First-principles data

Formula	System	Functional	Remark	Result
amorphous HfO2 with 6.7 OH per nm², carrying the product of Ru(tmm)(CO)3 → Ru(tmm)(CO)2* + CO	reaction Ru(tmm)(CO)2* + H2 → RuH(CO)2(tmm·H)* (and then RuC6H8O2 leaves to the gas), 1.19 nm² of surface per supercell	optB88-vdW//r²SCAN+rVV10	not checked against measurements; one patch of a glass that a learned potential made	transition-state energy relative to the adsorbed state 0.71 eV; ETS relative to the separated reactants 0.55 eV; annealed-surface reaction energy, separated reactants to adsorbed products -0.69 eV; reaction energy between isolated reactants and isolated products, surface annealed 0.19 eV; energy required to desorb the gaseous product 0.88 eV
bare Mo(110)	reaction Ta(NtBu)(NMe2)3 → C10H26N4Ta* + H* (by C-H scission; Ta(NtBu)(NMe2)3 = (tert-butylimido)tris(dimethylamido)tantalum) at a full inhibitor layer of butanethiol (bound by BuSH → C4H9S* + ½ H2; 5.9 per nm²), less one molecule per cell,, 1.54 nm² cell	r²SCAN+rVV10	not checked against measurements; from a constrained structure, not a true saddle; its electronic state is in doubt	transition-state energy relative to the adsorbed state 3.31 eV
hydrogen-terminated silicon (110) surface with one H atom on each topmost Si	reaction Si3H8 → SiH(SiH3)2* + H* (opening one of the surface's Si-Si bonds), 1.25 nm² of surface per supercell	optB88-vdW//r²SCAN+rVV10	r2SCAN+rVV10 missed its lab check on barriers	transition-state energy relative to the adsorbed state 2.54 eV; ETS relative to the separated reactants 2.05 eV
bare TiN(100)	reaction Co(CO)3(NO) → Co(CO)2(NO)* + CO*, 1.16 nm² cell	RPBE//r²SCAN+rVV10	r2SCAN+rVV10 missed its lab check on barriers; from a constrained structure, not a true saddle; its electronic state is in doubt; the adsorbed molecule has a nearly broken bond	transition-state energy relative to the adsorbed state 0.54 eV
clean ruthenium (0001) surface	reaction Cu(dmap)2 → Cu(dmap)* + dmap* (Cu(dmap)2 = bis(1-dimethylamino-2-propoxo)copper), 1.57 nm² of surface per supercell	optB88-vdW//r²SCAN+rVV10	r2SCAN+rVV10 missed its lab check on barriers; a higher saddle may lie on the way; the adsorbed molecule has a nearly broken bond	transition-state energy relative to the adsorbed state 1.18 eV
wurtzite-type CoO(0001) surface with a bridging OH coverage of 5.7 nm⁻² (model of the native oxide of Co)	reaction Mo(C6H6)2 → C12H11Mo* + H* (by C-H scission), 1.40 nm² of surface per supercell	optB88-vdW//r²SCAN+rVV10	r2SCAN+rVV10 missed its lab check on barriers; a lower path may exist; this method nearly closes the oxide's gap	transition-state energy relative to the adsorbed state 1.60 eV
amorphous Al2O3 with 7.2×10¹⁴ OH/cm²	reaction O-H* + WOCl4 → O-WOCl3* + HCl at a full inhibitor layer of aniline (bound by aniline + OH* → C6H6N* + H2O; 4.5 per nm²), less one molecule per cell,, 1.11 nm² of surface per supercell	HSE06-D3(BJ)//r²SCAN+rVV10	not checked against measurements; from a constrained structure, not a true saddle; its electronic state is in doubt; one patch of a glass that a learned potential made; the slab has a lower form; the true top may be higher	transition-state energy relative to the adsorbed state 2.01 eV
amorphous SiO2 surface with a Si-CH3 density of 4.1 nm⁻²	reaction Hf(NEtMe)4 → Hf(NEtMe)3* + NEtMe* (opening one of the surface's Si-O bonds; Hf(NEtMe)4 = tetrakis(ethylmethylamido)hafnium), 1.45 nm² of surface per supercell	optB88-vdW//r²SCAN+rVV10	r2SCAN+rVV10 missed its lab check on barriers; a lower path may exist; may include the release of crowding strain; one patch of a glass that a learned potential made; the saddle covers only part of the step; the slab may have a lower form	transition-state energy relative to the adsorbed state 1.72 eV; ETS relative to the separated reactants 0.49 eV
β-Si3N4(0001) functionalized with Si-H (6.0 nm⁻²) and NH (6.0 nm⁻²)	reaction N-H* + Hf(NMe2)4 → N-Hf(NMe2)3* + HNMe2 (Hf(NMe2)4 = tetrakis(dimethylamido)hafnium), 1.50 nm² of surface per supercell	rev-vdW-DF2//r²SCAN+rVV10	r2SCAN+rVV10 missed its lab check on barriers	transition-state energy relative to the adsorbed state 0.99 eV; ETS relative to the separated reactants 0.34 eV
clean copper (111) surface	reaction MoO2(acac)2 → MoO(acac)2* + O* (MoO2(acac)2 = bis(acetylacetonato)dioxomolybdenum), 1.48 nm² of surface per supercell	optB88-vdW//r²SCAN+rVV10	r2SCAN+rVV10 missed its lab check on barriers; the path was followed in a higher electronic state	transition-state energy relative to the adsorbed state 1.58 eV; ETS relative to the separated reactants -0.03 eV
Mo(cht)(CO)3-dosed a-Ta2O5, 4.7 OH/nm², i.e. Mo(cht)(CO)3 → Mo(cht)(CO)2* + CO	reaction Mo(cht)(CO)2* + H2 → MoH(CO)2(cht·H)* (with further changes of bonds), 1.27 nm² of surface per supercell	optB88-vdW//r²SCAN+rVV10	not checked against measurements; a higher saddle may lie on the way; one patch of a glass that a learned potential made; other bonds change too; the slab has a lower form	transition-state energy relative to the adsorbed state 1.73 eV; ETS relative to the separated reactants 1.60 eV
Si0.5Ge0.5(100) with OH on each dimer's Si and H on its Ge, on alternate sides of the row	reaction HfCl4 → HfCl3* + Cl* (opening one of the surface's Si-Si bonds), 1.22 nm² of surface per supercell	optB88-vdW//r²SCAN+rVV10	r2SCAN+rVV10 missed its lab check on barriers; a lower path may exist; one random arrangement of the alloy	transition-state energy relative to the adsorbed state 2.60 eV; ETS relative to the separated reactants 1.39 eV
amorphous WO3 with 4.1 OH per nm² (a model of tungsten's native oxide), carrying the product of O-H* + Ru(EtCp)(NC4H4) → O-Ru(EtCp)* + pyrrole	reaction Ru(EtCp)* + H2 → RuH* + EtCpH, 1.46 nm² cell	optB88-vdW//r²SCAN+rVV10	not checked against measurements; a lower path may exist; includes a rearrangement of the surface; one patch of a glass that a learned potential made; the reference surface relaxed to a lower form	transition-state energy relative to the adsorbed state 1.34 eV
O-precovered W(110) (θ = 0.5 ML, threefold hollows, 2×1 structure)	reaction C4H9S* → C4H8 + S* + H* at a full inhibitor layer of butanethiol (bound by BuSH → C4H9S* + ½ H2; 5.3 per nm²), 1.70 nm² of surface per supercell	optB88-vdW//r²SCAN+rVV10	r2SCAN+rVV10 missed its lab check on layers' densities and losses; a higher saddle may lie on the way	activation barrier 1.78 eV